DFT results

Formula, Space group, Method, Polycrystalline shear wave velocity [km/s], Debye characteristic temperature from elastic data [K]
GaAlBSb3, "Cm, monoclinic", r²SCAN, 2.892, 325.2